Calculated properties

PET-OMAD-S (machine-learned potential) run on Ti2PdSiGe in Pmc21 finished: bulk modulus = 144 GPa
DFT (r2SCAN) run on ordered Zr0.5Ti1.5B in Cm finished: bulk modulus = 148 GPa
DFT-PBEsol run on CaRuSn in P4/nmm finished: bulk modulus = 60 GPa
MACE-MPA-0 (machine-learned potential) run on Pd3Zn2O8 in C2/m finished: bulk modulus = 122 GPa
DFT-PBEsol run on ZrRu2Si2 in I4/mmm finished: bulk modulus = 203 GPa
PET-OMat-S (machine-learned potential) run on La3InSn3 in C2/m finished: bulk modulus = 52 GPa
EAM (force field) run on AgCu5 in P4/mmm finished: bulk modulus = 109 GPa
DFT (r2SCAN) run on Ti4Co2Al5 in P2/m finished: bulk modulus = 127 GPa